r²SCAN+U+rVV10 gives Mn(OH)F in P-3m1 an E_f of -2.0 eV atom⁻¹.
r²SCAN gives Rb5NaAl3O3(BO3)3 in #1 an E_f of -2.6 eV atom⁻¹.
HSE06 gives IrTaO4 in #109 an E_f of -2.0 eV atom⁻¹.
r²SCAN+rVV10 gives YMgSiO4F in C2/c an E_f of -3.6 eV atom⁻¹.
r²SCAN gives UNi2Zn3 in #44 an E_f of -0.2 eV atom⁻¹.
r²SCAN+rVV10 gives Ga2CrSe4 in #164 an E_f of -0.7 eV atom⁻¹.
r²SCAN predicts that LuYAl2O6 in P21/m has an E_f of -3.6 eV atom⁻¹.
r²SCAN predicts that La2Pb5Sn3 in Cmmm has an E_f of -0.3 eV atom⁻¹.
r²SCAN+rVV10 predicts that ThCd3P2Se2 in #160 has an E_f of -0.8 eV atom⁻¹.
vdW-DF-cx gives TaSeI in #12 an E_f of -0.6 eV atom⁻¹.
r²SCAN predicts that Ga2GeO5 in #2 has an E_f of -2.0 eV atom⁻¹.
r²SCAN gives MgHf5N6 in C2/m an E_f of -1.9 eV atom⁻¹.
r²SCAN predicts that Zn2Al3Sb3Te2 in #5 has an E_f of -0.4 eV atom⁻¹.
r²SCAN gives NiZr2Te4 in P-3m1 an E_f of -0.9 eV atom⁻¹.
r²SCAN gives K2Cu2PtS4 in #12 an E_f of -0.7 eV atom⁻¹.
r²SCAN gives Ba2Ca2MgSi2N6 in #15 an E_f of -1.2 eV atom⁻¹.
r²SCAN predicts that NaW2Si5P7 in #10 has an E_f of -0.3 eV atom⁻¹.
r²SCAN gives Au2Ti4N3 in #164 an E_f of -1.4 eV atom⁻¹.
r²SCAN+rVV10 gives ordered Cs0.25Rb0.75CdCl3 in #190 (nonmagnetic calculation) an E_f of -1.8 eV atom⁻¹.
r²SCAN gives NaBa2La(CN2)4 in P422 an E_f of -0.8 eV atom⁻¹.
r²SCAN predicts that PrFeGe2 in #2 has an E_f of -0.5 eV atom⁻¹.
r²SCAN predicts that Li15MnO7N in #6 has an E_f of -1.6 eV atom⁻¹.
HSE06 gives ordered Ge0.125Si0.875 in #186 an E_f of 0.0 eV atom⁻¹.
r²SCANh gives Mg13BeSn13SiP28 in #1 an E_f of -0.4 eV atom⁻¹.
r²SCAN+rVV10 gives Pb7GdTh7CmCl48 in #143 an E_f of -2.1 eV atom⁻¹.
r²SCAN+U+rVV10 gives Ni3Mo4O15 in Cc an E_f of -1.7 eV atom⁻¹.
r²SCAN+rVV10 gives Cu6B3CN4 in #156 an E_f of -0.3 eV atom⁻¹.
r²SCAN+rVV10 gives Ta3MoS8 in Pm an E_f of -1.1 eV atom⁻¹.
HSE06 predicts that ordered AgMg0.5Cd0.5I3 in #146 has an E_f of -0.7 eV atom⁻¹.
revTPSS gives MoReP2 in Pmc21 an E_f of -0.5 eV atom⁻¹.
GGA-PBEsol gives CsPt50 in #87 an E_f of 0.1 eV atom⁻¹.
r²SCAN+U predicts that LiSr7Cu24O32 in #35 has an E_f of -1.3 eV atom⁻¹.